Computed values

compound & symmetry & case & theory & remark & result \\
\hline
Ta₂NbWSi₈ & P2/m, #10 & - & SCAN & - & density of states within about 0.4 eV of the Fermi level 0.253 states/eV per atom \\
D024 ZrPt₃ & - & tantalum substitutional on zirconium (Ta(Zr)) (site 2 of 2), sublattice concentration 1/8 & TM & - & density of states within about 0.4 eV of the Fermi level 0.262 states/eV per atom \\
trichromium silicide & Pm3̄n, #223 & indium substitutional on silicon (In(Si)), sublattice concentration 1/8 & SCAN & - & density of states within about 0.4 eV of the Fermi level 0.667 states/eV per atom \\
Y₂AuZn₇ & P4̄m2, #115 & neutral antisite zinc on the yttrium sublattice (Zn(Y)), 30-atom simulation cell & GGA-PBEsol & - & density of states within about 0.4 eV of the Fermi level 0.481 states/eV per atom \\
Y₆Zn₅Sn & C2/m, #12 & indium substitutional on zinc (In(Zn)) (site 2 of 3), sublattice concentration 1/10 & WC & - & density of states within about 0.4 eV of the Fermi level 0.734 states/eV per atom \\
La₂Pt₂GaGe₅ & Amm2, #38 & - & DFT-LDA & - & density of states within about 0.4 eV of the Fermi level 0.331 states/eV per atom \\
Sc2W2C3 & P-1 & Mo substituting for W, 1 in 10 & GGA-PBEsol & - & density of states within about 0.4 eV of the Fermi level 0.345 states/eV per atom \\
La2Zn2In3 & P21/m & neutral La vacancy (12-fold site), 28-atom cell & HISS & - & density of states within about 0.4 eV of the Fermi level 0.431 states/eV per atom \\
ScRhAu₂ & I4̄m2, #119 & - & HSE06 hybrid DFT & - & density of states within about 0.4 eV of the Fermi level 0.321 states/eV per atom \\
BaSc₂S₃ & P3̄m1, #164 & indium substitutional on scandium (In(Sc)), sublattice concentration 1/8 & HSE06 hybrid DFT & - & density of states within about 0.4 eV of the Fermi level 0.343 states/eV per atom \\
rhombohedral LaNiO₃ & - & hafnium substitutional on nickel (Hf(Ni)), 25% Hf-doped & optB88-vdW & - & density of states within about 0.4 eV of the Fermi level 0.214 states/eV per atom; spin polarisation near the Fermi level -2.85 %; net spin moment of the cell 3.847 μB; largest spin moment on one atom 1.214 μB \\
PdCu4 & C2/m & Au substituting for Pd, 1 in 6 & GGA-PBEsol & - & density of states within about 0.4 eV of the Fermi level 0.321 states/eV per atom \\
La2Y3Pt2 & P-1 & - & GGA-PBEsol & - & density of states within about 0.4 eV of the Fermi level 1.125 states/eV per atom \\
Mo₃Pt₂Cu₃ & P4̄m2, #115 & neutral antisite molybdenum on the copper sublattice (Mo(Cu)) (next to 4 Cu, 4 Mo and 4 Pt), 32-atom simulation cell & HSE06 hybrid DFT & - & density of states within about 0.4 eV of the Fermi level 0.414 states/eV per atom \\
IrPt₂Ni₃Al₆ & P4mm, #99 & neutral vacant platinum site (Va(Pt)) (next to 8 Al, 1 Ni and 5 Pt), 48-atom simulation cell & optB86b-vdW & doubtful: a reported test of magnetic order or of stability may not show what is said of it & density of states within about 0.4 eV of the Fermi level 0.368 states/eV per atom \\
MgAg2TeSe4 & Imma & - & r²SCAN+SOC & - & density of states within about 0.4 eV of the Fermi level 0.283 states/eV per atom \\